Compound; Symmetry; System; Method; Remark; Result; experiment
ZrPt2Ag; P4/mmm; -; DFT (PBEsol); -; volume 16.8 Å³/atom; -
LiCd2AlSe4; I-42m; -; hybrid DFT (HSE06); -; "ρ_calc 4.579 g/cm^3; avg. NN distance r_NN 2.486 Å; unit cell dimension a 6.023 Å; c-axis length 11.49 Å; mean distance d_avg of the 4 nearest atoms from the Li site 2.587 Å"; -
orthorhombic TiSiO4; Cmmm; +4.5% [010]/[001] shear strain; DFT (PBEsol); -; "energy relative to the unstrained structure 7.093 meV per atom; shear stress component 5.519 GPa"; -
rutile SnO2; -; [110] axis strained uniaxially by -0.8%; DFT (PBEsol); without LO-TO splitting; highest-frequency Γ mode without LO–TO splitting 742 cm-1; unstrained SnO2 (rutile, P42/mnm): highest zone-centre phonon = 777 cm⁻¹ (single crystal, B2g mode)
tetragonal CdPb4TeSe4; I4/m; -; DFT (r2SCAN); -; volume 29.3 Å³/atom; -
cubic AgCsFr2F6; Fm-3m; -; DFT (r2SCAN); doubtful; lowest zone-center optical phonon frequency (negative if imaginary) -79.24 cm-1; -
BaPtO3; Cmcm; -; B3LYP; -; calculated E_g^dir 2.723 eV; -
tetragonal Ga2ScYN4; P4mm; -; hybrid DFT (HSE06); -; lowest zone-center optical phonon frequency (negative if imaginary) -243.1 cm-1; -
KLiCdS2; P2/c; -; DSH+SOC; -; calculated bandgap 3.99 eV; -
trigonal VZrBr6; P-31m; at p = 3 GPa; r2SCAN+D3(BJ)-ATM; -; net spin moment 0.00 μB per atom; -
orthorhombic CoZrMg; Cmcm; at p = 6 GPa; DFT (r2SCAN); -; "unit cell dimension a 3.101 Å; lattice constant b 16.74 Å; c-axis length 3.966 Å; ρ_calc 5.628 g/cm^3; avg. NN distance r_NN 2.550 Å; minimum first-shell distance around Mg 2.542 Å"; -
orthorhombic BiNi6Sb; Cmmm; -; DFT (PBEsol); -; volume 12.9 Å³/atom; -
tetragonal AlBN2; P-4m2; +1.5% biaxial strain parallel to (110), zero out-of-plane strain; DD-r2SCANH; -; calculated E_g^dir 5.146 eV; -
AuInSb2; P4mm; -; HISS+SOC; doubtful; avg. Fermi velocity v_F 10.20 10⁵ m/s; -
CaAg5; F-43m; -; r2SCAN-L; -; formation energy -0.14 eV atom⁻¹; -
VTaSi; P4/nmm; -; DFT (PBEsol); -; volume 15.2 Å³/atom; -
ScBN2; R3m; -; DFT (LDA); -; calculated bandgap 1.89 eV; -
orthorhombic ScZrLa2Ge2; Immm; -; DFT (r2SCAN); without LO-TO splitting; highest-frequency Γ mode without LO–TO splitting 234 cm-1; -
NiIn2SnBi; P3m1; -; DFT (r2SCAN); -; volume 24.8 Å³/atom; -
hexagonal Ga3RuSc3Ge2; P-62m; -; SevenNet-0 (machine-learned potential); -; volume 17.3 Å³/atom; -
orthorhombic MgAgSr2; Amm2; -; DFT (PBEsol); -; formation energy -0.14 eV atom⁻¹; -
lithium niobate-type ZnGeO3; -; uniaxial [11-20] strain of +2%, laterally clamped; MVS; -; calculated E_g^dir 2.667 eV; -
monoclinic AlCu2Mo; P2/m; -; SevenNet-l3i5 (machine-learned potential); -; "G_H 48.52 GPa; VRH Young's modulus 131.0 GPa; polycrystalline Poisson's ratio ν (Hill average) 0.350; polycrystalline longitudinal sound velocity 5.299 km s⁻¹; v_t (polycrystal) 2.546 km s⁻¹; elastic Debye temperature θ_D 354.8 K"; -
tetragonal HfTi3CN3; P4/mmm; -; hybrid DFT (HSE06); -; lowest zone-center optical phonon frequency (negative if imaginary) 206.2 cm-1; -